zinc-blende SiC, P_Si–B_C complex, 3C polytype, charge 0, C3v symmetry / HSE06 at r2SCAN's lattice / average distance between the defect P atom and 3 neighboring C atoms: 1.837 Å / B–P bond length at the defect: 1.849 Å